According to GGA-PBEsol, Ti₂Zn₃Al₃ (Pmmm, no. 47) (remark: doubtful: the average over energy may be far from the value at the Fermi level itself, and can even change the other way) has a near-Fermi-level density of states (DOS, window half-width ≈ 0.4 eV) of 0.355 states/eV per atom.
At the GGA-PBEsol level, NP-LaPdSn shows a near-Fermi-level density of states (DOS, window half-width ≈ 0.4 eV) of 0.704 states/eV per atom.
According to r²SCAN, Cu substituting for Co in Co2AlSi2 (P-3m1) (1 in 12) has a near-Fermi-level density of states (DOS, window half-width ≈ 0.4 eV) of 0.257 states/eV per atom.
According to TM, TiV (P4/nmm, no. 129) has a near-Fermi-level density of states (DOS, window half-width ≈ 0.4 eV) of 1.571 states/eV per atom.
At the MS1 level, a neutral As vacancy in Sc5As3 (P63/mcm) (32-atom cell) shows a near-Fermi-level density of states (DOS, window half-width ≈ 0.4 eV) of 0.796 states/eV per atom.
At the OFR2 level, the Au_Pd defect in Fe₁₂PtPd₃ (Im3̄m, no. 229) (substitution level 1/6) shows a near-Fermi-level density of states (DOS, window half-width ≈ 0.4 eV) of 0.988 states/eV per atom, a spin polarisation in the vicinity of the Fermi level of -62.25 %, a total magnetic moment per cell of 67.58 μB and a largest local magnetic moment (spin contribution) of 2.737 μB.
According to GGA-PBEsol, the neutral Sb_In defect (next to 1 As and 3 N) in In₄NAs₂Sb (R3m, no. 160) (32-site supercell) has a near-Fermi-level density of states (DOS, window half-width ≈ 0.4 eV) of 0.165 states/eV per atom.
At the rev-vdW-DF2 level, the neutral Yᵢ defect in Y₅Rh₂Pt (Fmmm, no. 69) (32-site supercell) shows a near-Fermi-level density of states (DOS, window half-width ≈ 0.4 eV) of 0.830 states/eV per atom.